{"compound": "Nb3Mo2CrC2N4", "space_group": "Cm", "method": "mTASK", "calculated band gap [eV]": 0.00}
{"compound": "Sr4SO3", "space_group": "P-43m", "method": "PBEsol", "Poisson's ratio (Hill average)": 0.428, "longitudinal speed of sound in a polycrystal [km/s]": 4.247, "transverse speed of sound in a polycrystal [km/s]": 1.510, "elastic Debye temperature [K]": 176.3}
{"compound": "Mo2Co", "space_group": "I4/mcm", "system": "ε = -2.25% along [110], all other strain components zero", "method": "BEEF-vdW", "density of states within about 0.2 eV of the Fermi level [states/eV per atom]": 1.121}
{"compound": "C6H16ClIN2Zn", "space_group": "C2/c", "system": "at 1 GPa", "method": "rVV10", "lowest optical phonon at the zone centre (negative if imaginary) [cm⁻¹]": 24.29}